Simulation summary

Calculations on the Co interstitial in m-HfO₂ (charge 0, spin 1/2, about C1 symmetry, nucleus: Hf with 7 O at 2.06 to 2.28 Å and 1 Co at 2.71 Å, 2.71 Å from the atom with the most spin) with PBEsol on HSE06 geometries (remark: hardly checked against measurements for such a metal; the orbital term is left out, and may be large; the isotropic part lacks core polarization) yield an isotropic hyperfine coupling constant of ¹⁷⁷Hf of -3.85 MHz and a ¹⁷⁷Hf dipolar HFC A_dip (A∥ = A_iso + 2A_dip) of -1.48 MHz.